Q: What does r²SCAN on HSE06 geometries give for a scandium substitutional on hafnium paired with a tantalum substitutional on hafnium in monoclinic hafnium dioxide (charge +1, spin 1/2, about C1 symmetry, nucleus: O with 2 Hf at 2.03 to 2.11 Å and 1 Sc at 2.05 Å, 2.77 Å from the atom with the most spin)?
A: The e²qQ/h for ¹⁷O is 0.94 MHz and the ∫(ρ↑ − ρ↓) dV over the atom's Voronoi cell is 0.058 electrons.